harmonic transition-state theory on rev-vdW-DF2 run on cyclo[C(CH2CH3)CH2CH2CHCHCH]* → cyclo[C(CH2CH3)CH2CHCHCHCH]* + H* on Mo(111) (remark: this method missed its lab check on barriers) finished: log10 of the rate constant of the forward reaction in s⁻¹ at 200 °C = 11.1, log10 of the rate constant of the forward reaction in s⁻¹ at 300 °C = 11.4, log10 of the rate constant of the forward reaction in s⁻¹ at 400 °C = 11.6, 300 °C reverse rate constant per site at unit coverages, log10(k/s⁻¹) = 8.0, log10 of the reactive sticking coefficient at 300 °C = 0.0
harmonic transition-state theory on r²SCAN+rVV10//rev-vdW-DF2 run on reaction IrO(cod)* → Ir(cod)* + O* on Ir(111), cod: 1,5-cyclooctadiene (remark: the same calculation in rev-vdW-DF2 missed its lab check on barriers) finished: log10 of the rate constant of the forward reaction in s⁻¹ at 200 °C = 12.2, log10 of the rate constant of the forward reaction in s⁻¹ at 300 °C = 12.4, log10 of the rate constant of the forward reaction in s⁻¹ at 400 °C = 12.5, 300 °C reverse rate constant per site at unit coverages, log10(k/s⁻¹) = 9.5
harmonic transition-state theory on r²SCAN+rVV10//rev-vdW-DF2 run on elementary step cyclo[CCHCH(O)CHCHCH]* + O* -> cyclo[CCCH(O)CHCHCH]* + OH* on the Ru(10-15) surface (remark: the same calculation in rev-vdW-DF2 missed its lab check on barriers) finished: 200 °C forward rate constant per site at unit coverages, log10(k/s⁻¹) = 0.7, 300 °C forward rate constant per site at unit coverages, log10(k/s⁻¹) = 2.9, 400 °C forward rate constant per site at unit coverages, log10(k/s⁻¹) = 4.5, 300 °C reverse rate constant per site at unit coverages, log10(k/s⁻¹) = 1.4
harmonic transition-state theory on rev-vdW-DF2 run on Al(CH3)F2* → Al(CH3)F* + F* on Rh(211) (remark: this method missed its lab check on barriers) finished: log10 of the rate constant of the forward reaction in s⁻¹ at 200 °C = 2.7, log10 of the rate constant of the forward reaction in s⁻¹ at 300 °C = 4.5, log10 of the rate constant of the forward reaction in s⁻¹ at 400 °C = 5.8, 300 °C reverse rate constant per site at unit coverages, log10(k/s⁻¹) = 10.5, log10 of the reactive sticking coefficient at 300 °C = 0.0